First-principles data

wurtzite aluminum nitride, lithium–silicon complex (Li<sub>Al</sub>–Si<sub>Al</sub>), charge 0, spin 1/2, about C1 symmetry, nucleus: Al with 4 N at 1.87 to 1.91 Å, 1.89 Å from the atom with the most spin, the higher in isotropic coupling's size of 2 such | HSE06 (remark: the isotropic part lacks core polarization) | a<sub>iso</sub>(²⁷Al) -26.6 MHz | ²⁷Al anisotropic hyperfine constant b (A∥ = a + 2b) 1.00 MHz